First-principles data

Calculations on a complex of interstitial hydrogen and a carbon atom occupying an oxygen lattice site (H_i–C_O) in hafnia (No. 29) (charge -3, at a 4-fold site of O, C1 symmetry) with PBEsol at r2SCAN's lattice yield a ⟨d(H–Hf)⟩ over 2 Hf neighbors of the defect H of 2.013 Å and a ⟨d(C–Hf)⟩ over 4 Hf neighbors of the defect C of 2.105 Å.